## CSi9 in R3m, No. 160
MACE-MPA-0 (machine-learned potential) results
elastic constant C44: 41.27 GPa
Poisson's ratio (Hill average): 0.281
Vickers hardness (empirical estimate): 6.800 GPa
longitudinal speed of sound in a polycrystal: 7.897 km/s
transverse speed of sound in a polycrystal: 4.357 km/s
elastic Debye temperature: 546.2 K